Relaxed structures from a DFT study of randomly placed Rh atoms on Ta sites in Ta (Im-3m); 3.0 per 100 lattice sites

They can include metastable forms, forms that only their symmetry keeps from distorting, and reference structures, such as a clean host or a free molecule. Many lattices were held, and may come from another functional. Learned potentials proposed many of the starting structures, and made any amorphous part.

A periodic cell (6 Rh and 194 Ta atoms), relaxed in PBEsol with the lattice free:
200
Lattice="-3.2596 -6.5233 -13.0501 3.2502 -13.0564 6.5323 -14.695 -1.6453 4.9076" pbc="T T T"
Ta -4.876 -8.162 -11.426
Ta -6.531 -9.785 -9.785
Ta -3.259 -9.793 -9.792
Ta -6.534 -6.53 -9.79
Ta -3.252 -6.523 -9.791
Ta -1.635 -14.687 -8.151
Ta -8.186 -11.414 -8.18
Ta -14.669 -8.186 -8.152
Ta -11.455 -8.194 -8.17
Ta -8.194 -8.17 -8.165
Ta -4.896 -4.897 -8.156
Ta -4.915 -11.421 -8.145
Ta -1.633 -11.422 -8.133
Ta -4.906 -8.166 -8.149
Ta -6.552 -16.317 -6.519
Ta -3.284 -16.32 -6.521
Ta -13.06 -13.057 -6.522
Ta -3.286 -13.055 -6.517
Ta -9.793 -13.04 -6.513
Ta -6.56 -13.037 -6.514
Ta -16.308 -9.811 -6.528
Ta -13.053 -9.82 -6.492
Ta -9.811 -9.806 -6.526
Ta -6.565 -9.806 -6.514
Ta -3.274 -9.787 -6.514
Ta -13.048 -6.572 -6.539
Ta -9.814 -6.54 -6.532
Ta -6.546 -6.54 -6.52
Ta -3.263 -6.529 -6.521
Ta -4.927 -17.961 -4.885
Ta -8.177 -17.946 -4.858
Ta -1.641 -17.95 -4.893
Ta -14.69 -14.695 -4.882
Ta -11.413 -14.686 -4.879
Ta -8.175 -14.688 -4.883
Ta -4.925 -14.677 -4.885
Ta -1.654 -14.687 -4.887
Ta -14.703 -11.442 -4.882
Ta -11.445 -11.43 -4.883
Rh -8.179 -11.421 -4.888
Ta -4.896 -11.421 -4.9
Ta -1.626 -11.424 -4.886
Ta -14.68 -8.168 -4.893
Ta -11.426 -8.176 -4.887
Ta -4.917 -8.17 -4.888
Ta -1.627 -8.152 -4.877
Ta -8.18 -8.145 -4.89
Ta -8.18 -4.9 -4.899
Ta -4.907 -4.899 -4.885
Ta -1.615 -4.89 -4.877
Ta -9.775 -19.616 -3.264
Ta -6.557 -19.598 -3.26
Ta -9.789 -16.312 -3.272
Ta -3.288 -16.319 -3.25
Ta 0.002 -16.319 -3.262
Ta 0.001 -13.063 -3.254
Ta -9.787 -13.047 -3.257
Ta -6.558 -13.037 -3.261
Ta -9.788 -9.806 -3.263
Ta -6.556 -9.806 -3.263
Ta -3.282 -9.793 -3.252
Ta -16.305 -6.532 -3.256
Ta -13.045 -6.52 -3.273
Ta -9.805 -6.529 -3.257
Ta -6.551 -6.537 -3.254
Ta -6.545 -3.254 -3.261
Ta -3.266 -3.269 -3.258
Ta -13.043 -16.334 -3.241
Ta -6.556 -16.318 -3.25
Ta -13.047 -13.067 -3.242
Ta -3.29 -13.051 -3.249
Ta -16.319 -9.8 -3.241
Ta -13.049 -9.803 -3.233
Ta -3.269 -6.529 -3.249
Ta -4.926 -11.423 -1.65
Ta -14.683 -17.965 -1.61
Ta -11.401 -17.956 -1.611
Ta -8.188 -17.966 -1.629
Ta -4.93 -17.959 -1.628
Ta -14.681 -14.702 -1.608
Ta -11.408 -14.704 -1.609
Ta -8.18 -14.692 -1.62
Ta -4.927 -14.678 -1.62
Ta -1.649 -14.683 -1.621
Ta -14.686 -11.434 -1.604
Ta -11.414 -11.435 -1.613
Ta -8.166 -11.426 -1.591
Ta -1.651 -11.424 -1.617
Ta -14.681 -8.158 -1.608
Ta -11.418 -8.158 -1.611
Ta -8.171 -8.168 -1.617
Ta -4.92 -8.174 -1.615
Ta -1.64 -8.159 -1.62
Ta -14.672 -4.905 -1.612
Ta -11.415 -4.89 -1.608
Ta -8.174 -4.879 -1.601
Ta -4.931 -4.892 -1.621
Ta -1.653 -4.896 -1.623
Ta -1.636 -1.642 -1.629
Ta -13.045 -19.589 0.012
Ta -13.068 -16.335 0.014
Rh -9.791 -16.329 0.007
Ta -6.531 -16.319 0.003
Ta -3.275 -16.317 0.003
Ta -0.008 -16.318 0.012
Ta -13.051 -13.078 0.023
Ta -0.011 -13.058 0.012
Ta -9.79 -13.048 0.013
Ta -6.544 -13.05 0.012
Ta -3.297 -13.037 0.017
Ta -13.055 -9.785 0.029
Ta -9.797 -9.783 0.021
Ta -6.535 -9.807 0.022
Ta -3.294 -9.804 0.019
Ta -0.011 -9.79 0.004
Ta -13.049 -6.53 0.005
Ta -9.805 -6.509 0.042
Ta -6.555 -6.521 0.019
Ta -3.278 -6.531 0.005
Ta 0.011 -6.514 -0.007
Ta -3.272 -3.261 0
Ta 0.022 -3.282 -0.008
Ta -9.771 -3.248 0.037
Ta -6.556 -3.247 0.013
Ta -11.411 -17.949 1.63
Ta -8.182 -17.946 1.62
Ta -11.409 -14.718 1.636
Ta -8.173 -14.697 1.628
Ta -4.92 -14.707 1.618
Ta -1.658 -14.678 1.639
Rh -4.916 -11.426 1.634
Ta -1.633 -11.422 1.637
Ta -1.653 -8.161 1.631
Ta -4.918 -8.137 1.635
Ta -4.928 -4.866 1.621
Ta -1.632 -4.897 1.625
Rh -8.136 -1.608 1.612
Ta -4.889 -1.638 1.634
Ta 1.633 -14.695 1.652
Ta -14.69 -11.431 1.662
Ta -11.44 -11.438 1.651
Ta -8.19 -11.438 1.654
Ta -14.681 -8.156 1.67
Ta -11.44 -8.15 1.666
Ta -8.174 -8.168 1.656
Ta -14.672 -4.923 1.668
Ta -11.43 -4.912 1.681
Ta -8.207 -4.871 1.675
Ta -6.569 -3.243 3.243
Ta -13.051 -16.333 3.277
Ta -9.786 -16.33 3.299
Ta -6.55 -16.314 3.257
Ta -13.057 -13.091 3.283
Ta -9.789 -13.077 3.276
Ta -6.53 -13.056 3.263
Ta -0.025 -13.053 3.269
Ta -3.3 -13.043 3.257
Ta -13.065 -9.823 3.28
Ta -9.8 -9.81 3.284
Ta -6.53 -9.809 3.265
Ta -3.297 -9.804 3.254
Ta -0.021 -9.791 3.263
Rh -13.057 -6.539 3.281
Ta -9.789 -6.55 3.278
Ta -6.545 -6.512 3.275
Ta -3.288 -6.527 3.267
Ta -0.009 -6.532 3.26
Ta -13.063 -3.266 3.277
Rh -9.831 -3.315 3.31
Ta -11.416 -14.71 4.916
Ta -8.147 -14.7 4.926
Ta -4.921 -14.685 4.878
Ta -1.667 -14.683 4.903
Ta -11.427 -11.44 4.913
Ta -8.154 -11.442 4.904
Ta -4.914 -11.436 4.921
Ta -1.671 -11.431 4.9
Ta 1.624 -11.426 4.898
Ta -11.446 -8.158 4.898
Ta -8.171 -8.16 4.902
Ta -4.913 -8.158 4.897
Ta -1.662 -8.162 4.896
Ta -11.423 -4.907 4.879
Ta -8.182 -4.9 4.901
Ta -14.675 -1.656 4.901
Ta -6.526 -13.074 6.545
Ta -3.308 -13.077 6.546
Ta -0.023 -13.06 6.532
Ta -13.062 -9.802 6.536
Ta -9.793 -9.801 6.537
Ta -6.534 -9.797 6.519
Ta -9.772 -16.338 6.59
Ta -13.049 -13.074 6.552
Ta -9.781 -13.081 6.555
Ta -13.057 -6.54 6.557
Ta -11.427 -14.716 8.193
Ta -8.135 -14.736 8.214
Ta -11.421 -11.439 8.171
Ta -8.145 -11.449 8.178
Ta -9.771 -13.071 9.808

A periodic cell (6 Rh and 194 Ta atoms), relaxed in PBEsol with the lattice free:
200
Lattice="0.0003 -6.5223 -13.0651 -13.0561 -6.5194 3.2651 -6.5352 13.0508 -6.5354" pbc="T T T"
Ta -8.147 4.918 -17.953
Ta -3.284 -0.009 -16.324
Ta -6.528 3.237 -16.339
Ta -13.06 3.269 -16.33
Ta -9.785 3.274 -16.337
Rh -6.532 6.526 -16.339
Ta -17.964 -1.623 -14.694
Ta -14.694 -1.641 -14.704
Ta -11.442 -1.636 -14.702
Ta -8.183 -1.638 -14.702
Rh -4.907 -1.633 -14.703
Ta -17.976 1.621 -14.693
Ta -14.696 1.622 -14.694
Ta -11.416 1.628 -14.703
Ta -8.147 1.622 -14.718
Ta -4.908 1.65 -14.707
Ta -11.419 4.896 -14.7
Ta -8.15 4.904 -14.717
Ta -4.917 4.92 -14.716
Ta -13.063 -6.505 -13.066
Ta -9.797 -6.492 -13.057
Ta -6.537 -6.495 -13.062
Ta -3.263 -6.509 -13.063
Ta -16.334 -3.259 -13.068
Ta -13.06 -3.258 -13.056
Ta -9.792 -3.25 -13.067
Ta -6.529 -3.241 -13.068
Ta -3.28 -3.244 -13.079
Ta -16.306 0 -13.07
Ta -13.036 -0.006 -13.057
Ta -9.784 -0.012 -13.057
Ta -6.523 -0.014 -13.081
Ta -3.288 -0.01 -13.079
Ta -16.333 3.252 -13.072
Ta -13.048 3.259 -13.062
Ta -9.779 3.258 -13.074
Ta -6.53 3.262 -13.075
Ta -9.787 6.521 -13.074
Ta -6.533 9.771 -13.079
Ta -6.537 6.524 -13.044
Ta -8.157 1.627 -11.456
Ta -14.679 -8.143 -11.433
Ta -11.415 -8.135 -11.429
Ta -8.169 -8.141 -11.429
Ta -4.889 -8.14 -11.432
Ta -14.7 -4.888 -11.42
Ta -11.42 -4.869 -11.417
Ta -8.173 -4.862 -11.421
Ta -4.9 -4.872 -11.436
Ta -1.624 -4.897 -11.429
Ta -14.691 -1.623 -11.427
Ta -11.41 -1.636 -11.41
Ta -8.162 -1.629 -11.417
Ta -4.911 -1.623 -11.414
Ta -1.639 -1.63 -11.442
Ta -17.967 1.62 -11.449
Ta -14.688 1.626 -11.439
Ta -11.395 1.624 -11.407
Ta -4.91 1.624 -11.435
Ta -14.687 4.885 -11.432
Ta -11.417 4.885 -11.418
Ta -8.164 4.875 -11.416
Ta -4.907 4.894 -11.427
Ta -8.166 8.145 -11.431
Ta -13.063 -9.784 -9.797
Ta -9.796 -9.799 -9.79
Ta -13.058 -6.505 -9.797
Ta -9.79 -6.529 -9.799
Ta -6.549 -6.505 -9.801
Ta -3.279 -6.514 -9.8
Ta -16.347 -3.251 -9.805
Ta -3.246 -3.264 -9.804
Ta -13.074 -3.246 -9.795
Rh -9.795 -3.241 -9.798
Ta -6.512 -3.249 -9.805
Ta -16.332 0.008 -9.799
Ta -13.033 0.005 -9.786
Ta -9.772 0.033 -9.787
Ta -6.557 0.016 -9.788
Ta -3.272 0 -9.81
Ta -9.763 3.237 -9.772
Ta -16.329 3.252 -9.802
Ta -13.035 3.252 -9.774
Ta -6.539 3.25 -9.794
Ta -13.057 6.518 -9.792
Ta -9.798 6.495 -9.775
Ta -6.541 6.509 -9.777
Ta -6.529 9.78 -9.794
Ta -11.424 -8.149 -8.169
Ta -8.163 -8.148 -8.164
Ta -14.694 -4.877 -8.177
Ta -11.41 -4.864 -8.181
Ta -8.172 -4.881 -8.18
Ta -4.894 -4.887 -8.169
Ta -1.617 -4.91 -8.18
Ta -8.179 -1.652 -8.18
Ta -14.685 -1.61 -8.16
Ta -11.397 -1.609 -8.172
Ta -4.915 -1.618 -8.161
Ta -1.627 -1.632 -8.173
Ta -17.957 1.625 -8.158
Ta -14.694 1.631 -8.181
Rh -8.13 1.594 -8.204
Ta -4.881 1.636 -8.169
Ta -17.954 4.888 -8.17
Ta -14.689 4.874 -8.158
Ta -4.912 4.882 -8.176
Ta -4.926 8.144 -8.159
Ta -11.427 8.157 -8.167
Ta -8.185 8.158 -8.154
Ta -11.4 1.657 -8.129
Ta -11.423 4.879 -8.147
Ta -8.193 4.865 -8.134
Ta -9.772 0.031 -6.572
Ta -6.541 0.018 -6.551
Ta -6.558 3.24 -6.568
Ta -13.061 -9.764 -6.538
Ta -13.05 -6.499 -6.546
Ta -9.793 -6.509 -6.54
Ta -6.527 -6.526 -6.537
Ta -3.258 -3.268 -6.539
Ta -16.325 -3.249 -6.539
Ta -13.046 -3.24 -6.543
Ta -9.79 -3.25 -6.525
Ta -6.542 -3.249 -6.545
Ta -16.317 0.013 -6.521
Ta -13.052 0.037 -6.529
Ta -3.272 0.007 -6.539
Ta -16.326 3.245 -6.518
Ta -13.093 3.245 -6.521
Rh -9.833 3.299 -6.502
Ta -3.264 3.273 -6.536
Ta -16.324 6.516 -6.533
Ta -13.054 6.506 -6.531
Ta -9.799 6.543 -6.531
Ta -6.543 6.496 -6.531
Ta -9.795 9.808 -6.524
Ta -6.53 9.792 -6.526
Ta -11.42 -8.16 -4.905
Ta -14.673 -4.891 -4.907
Ta -11.422 -4.876 -4.91
Ta -8.158 -4.887 -4.904
Ta -4.899 -4.899 -4.901
Ta -14.686 -1.633 -4.908
Ta -11.426 -1.593 -4.918
Ta -8.173 -1.592 -4.93
Ta -4.903 -1.62 -4.911
Ta -1.636 -1.633 -4.903
Rh -14.691 1.632 -4.899
Ta -11.407 1.648 -4.914
Ta -1.643 1.647 -4.901
Ta -8.182 1.668 -4.932
Ta -4.925 1.652 -4.915
Ta -17.955 4.886 -4.897
Ta -14.696 4.906 -4.898
Ta -11.417 4.864 -4.919
Ta -8.17 4.881 -4.907
Ta -4.911 4.887 -4.928
Ta -8.157 8.149 -4.896
Ta -4.896 8.143 -4.902
Ta -14.693 8.166 -4.901
Ta -11.428 8.155 -4.899
Ta -13.052 -6.519 -3.27
Ta -9.784 -6.527 -3.266
Ta -6.534 -3.253 -3.274
Ta -3.269 -3.258 -3.269
Ta -13.053 -3.232 -3.275
Ta -9.795 -3.241 -3.264
Ta -16.323 0.009 -3.278
Ta -13.072 0.025 -3.284
Ta -9.801 0.037 -3.295
Ta -6.541 0.026 -3.283
Ta -3.276 0.018 -3.27
Ta -16.317 3.248 -3.275
Ta -13.076 3.248 -3.292
Ta -9.798 3.265 -3.264
Ta -6.539 3.277 -3.277
Ta -3.288 3.282 -3.262
Ta -16.334 6.517 -3.266
Ta -13.053 6.509 -3.276
Ta -9.79 6.508 -3.276
Ta -6.522 6.495 -3.263
Ta -11.42 -4.881 -1.634
Ta -8.159 -4.889 -1.631
Ta -14.701 -1.607 -1.639
Ta -11.432 -1.605 -1.64
Ta -8.162 -1.605 -1.641
Ta -4.907 -1.626 -1.637
Ta -1.631 -1.627 -1.629
Ta -14.705 1.631 -1.614
Ta -11.438 1.646 -1.644
Ta -4.907 1.625 -1.638
Ta -1.648 1.648 -1.635
Ta -8.166 1.657 -1.629
Ta -13.06 -6.515 -0.015
Ta -6.529 -3.252 0.001
Ta -13.067 -3.247 -0.001
Ta -9.792 -3.246 -0.005
Ta -11.427 -4.89 1.635
Ta -13.057 -6.518 3.245

A periodic cell (6 Rh and 194 Ta atoms), relaxed in PBEsol with the lattice free:
200
Lattice="0.0034 -6.5192 13.0476 -0.0027 -13.0585 -6.5336 16.3374 0.0011 0.0047" pbc="T T T"
Ta 8.147 -11.476 -4.875
Ta 11.411 -11.451 -4.888
Ta 1.651 -11.432 -4.897
Ta 4.909 -11.412 -4.895
Ta 14.693 -11.427 -4.892
Ta 0.006 -13.062 -3.278
Ta 3.295 -13.083 -3.292
Ta 6.527 -13.095 -3.274
Ta 13.035 -13.078 -3.27
Ta 0.008 -9.784 -3.271
Ta 3.274 -9.813 -3.268
Ta 6.518 -9.781 -3.269
Ta 9.783 -9.792 -3.268
Ta 13.048 -9.789 -3.264
Rh 3.282 -6.521 -3.258
Ta 16.324 -6.522 -3.255
Ta 9.752 -13.094 -3.237
Ta 1.64 -14.694 -1.657
Ta 11.396 -14.725 -1.673
Ta 1.646 -11.423 -1.653
Ta 4.911 -11.435 -1.656
Ta 4.893 -8.129 -1.651
Ta 8.153 -8.112 -1.657
Ta 4.897 -14.696 -1.639
Rh 8.123 -14.658 -1.617
Ta 14.702 -14.693 -1.648
Ta 8.154 -11.4 -1.65
Ta 11.401 -11.45 -1.646
Ta 14.695 -11.429 -1.643
Ta 14.701 -8.151 -1.637
Ta 1.654 -8.142 -1.648
Ta 11.414 -8.132 -1.643
Ta 1.668 -4.905 -1.64
Ta 4.92 -4.885 -1.65
Ta 8.183 -4.857 -1.649
Ta 11.415 -4.873 -1.638
Ta 14.703 -4.89 -1.626
Ta 9.762 -16.287 -0.038
Ta 3.28 -13.06 -0.02
Ta 6.553 -13.076 -0.043
Ta 9.775 -13.073 -0.029
Ta 13.046 -13.066 -0.019
Ta 16.335 -13.056 -0.013
Ta 0.006 -9.787 -0.014
Ta 3.276 -9.783 -0.024
Ta 6.529 -9.777 -0.024
Ta 9.79 -9.782 -0.023
Ta 13.057 -9.787 -0.013
Ta 0.013 -6.523 -0.015
Ta 3.29 -6.509 0.015
Ta 6.54 -6.497 -0.018
Ta 9.792 -6.488 -0.015
Ta 13.049 -6.507 -0.003
Ta 0.021 -3.267 -0.009
Ta 3.309 -3.259 0.002
Ta 6.551 -3.253 0.015
Ta 9.786 -3.262 0.005
Ta 13.046 -3.264 -0.001
Ta 0.01 -0.004 0.003
Ta 3.3 -0.024 0.016
Ta 6.531 -0.034 0.025
Ta 9.781 -0.036 0.023
Ta 13.046 -0.017 0.004
Ta 1.639 -14.687 1.617
Ta 4.915 -14.688 1.623
Ta 8.165 -14.687 1.647
Ta 11.41 -14.686 1.602
Ta 14.69 -14.69 1.618
Ta 1.638 -11.421 1.615
Ta 4.912 -11.425 1.604
Ta 8.163 -11.436 1.594
Ta 11.42 -11.431 1.612
Ta 14.696 -11.422 1.623
Ta 1.647 -8.154 1.62
Ta 4.916 -8.159 1.619
Ta 11.425 -8.151 1.616
Ta 14.696 -8.152 1.624
Ta 8.17 -8.143 1.614
Ta 1.664 -4.887 1.619
Ta 4.932 -4.902 1.623
Ta 8.177 -4.867 1.643
Ta 11.409 -4.875 1.649
Ta 14.703 -4.895 1.625
Ta 1.635 -1.639 1.623
Rh 4.931 -1.641 1.636
Ta 11.427 -1.648 1.645
Ta 14.682 -1.636 1.629
Ta 8.201 -1.668 1.66
Ta 3.277 -13.055 3.244
Ta 9.796 -9.808 3.248
Ta 3.298 -3.251 3.24
Rh 9.825 -3.299 3.239
Ta 0 -16.317 3.258
Ta 3.277 -16.323 3.262
Ta 6.539 -16.317 3.265
Ta 9.794 -16.3 3.269
Ta 13.057 -16.312 3.253
Ta 6.53 -13.054 3.259
Ta 9.796 -13.053 3.257
Ta 13.057 -13.052 3.259
Ta 16.332 -13.052 3.259
Ta -0.001 -9.787 3.257
Ta 3.277 -9.788 3.257
Ta 6.538 -9.793 3.254
Ta 13.057 -9.792 3.262
Ta 9.796 -6.554 3.266
Ta 0.006 -6.525 3.254
Ta 3.293 -6.514 3.271
Ta 6.565 -6.497 3.261
Ta 13.05 -6.519 3.262
Ta 0.026 -3.267 3.251
Ta 13.084 -3.267 3.262
Ta 6.554 -3.224 3.274
Ta 1.652 -17.951 4.897
Ta 4.917 -17.966 4.903
Ta 8.16 -17.964 4.906
Ta 11.422 -17.955 4.9
Ta 14.696 -17.95 4.894
Ta 1.641 -14.683 4.898
Ta 4.911 -14.678 4.907
Ta 8.164 -14.673 4.92
Ta 11.42 -14.676 4.906
Ta 14.699 -14.679 4.898
Ta 1.64 -11.422 4.897
Ta 4.913 -11.421 4.907
Ta 8.165 -11.422 4.869
Ta 11.411 -11.42 4.913
Ta 14.693 -11.417 4.904
Ta 1.646 -8.156 4.895
Ta 4.925 -8.157 4.899
Ta 8.173 -8.176 4.907
Ta 11.419 -8.162 4.905
Ta 14.695 -8.158 4.9
Ta 1.654 -4.886 4.882
Ta 4.943 -4.871 4.881
Ta 8.203 -4.875 4.864
Ta 11.417 -4.889 4.882
Ta 14.693 -4.894 4.889
Ta 0.009 -16.308 6.527
Ta 3.279 -16.31 6.537
Ta 6.529 -16.323 6.539
Ta 9.789 -16.32 6.539
Ta 13.059 -16.311 6.532
Ta 0.006 -13.048 6.534
Ta 3.274 -13.049 6.506
Ta 9.779 -13.035 6.542
Ta 13.05 -13.037 6.539
Ta 0.007 -9.792 6.533
Ta 3.285 -9.793 6.533
Ta 6.551 -9.8 6.535
Ta 9.767 -9.815 6.548
Ta 13.04 -9.785 6.549
Ta 0.002 -6.525 6.525
Ta 3.294 -6.521 6.519
Ta 6.562 -6.525 6.522
Ta 9.797 -6.522 6.523
Ta 13.049 -6.524 6.527
Ta 0.004 -3.262 6.517
Ta 3.293 -3.26 6.511
Ta 6.555 -3.25 6.503
Ta 13.04 -3.263 6.506
Ta 6.546 -13.029 6.558
Rh 8.122 -11.445 8.121
Ta 4.941 -8.175 8.145
Ta 8.174 -4.871 8.138
Ta 11.419 -4.883 8.144
Ta 1.655 -14.663 8.17
Ta 8.159 -14.697 8.158
Ta 11.408 -14.657 8.161
Ta 14.701 -14.672 8.161
Ta 4.896 -14.644 8.17
Ta 1.649 -11.428 8.171
Ta 4.875 -11.425 8.174
Ta 11.395 -11.375 8.19
Ta 14.713 -11.411 8.166
Ta 1.649 -8.16 8.162
Ta 8.202 -8.173 8.183
Ta 11.416 -8.156 8.17
Ta 14.696 -8.152 8.163
Ta 1.649 -4.89 8.157
Ta 4.927 -4.889 8.152
Ta 14.694 -4.889 8.155
Ta 6.562 -13.016 9.773
Ta 9.775 -13.009 9.756
Ta 13.03 -13.022 9.785
Ta 0.033 -9.79 9.794
Ta 3.281 -9.766 9.794
Ta 6.564 -9.815 9.762
Ta 13.089 -9.779 9.789
Rh 9.83 -9.74 9.812
Ta 0.006 -6.522 9.794
Ta 3.294 -6.515 9.792
Ta 6.563 -6.546 9.791
Ta 9.796 -6.491 9.784
Ta 13.051 -6.527 9.79
Ta 1.666 -8.158 11.424
Ta 4.931 -8.168 11.396
Ta 8.177 -8.166 11.414
Ta 11.409 -8.167 11.403
Ta 14.704 -8.151 11.425
